Computed values

- orthorhombic ErPt [Pnma, #62], (001) surface: r2SCAN surface energy γ 1.35 J/m^2
- tetragonal BeSnP2 [I-42d, #122]: an optimally tuned hybrid (PBE-based, with a spin-orbit correction) calculated optimally tuned hybrid-functional separation between the lowest direct gap and the fundamental gap 0.13 eV
- trigonal Al35MoN36 [P3m1, #156]: HSEsol calculated bandgap 1.71 eV
- orthorhombic NaNb3O8 (sodium triniobate) [Ibam, #72]: r2SCAN bulk elastic modulus 188 GPa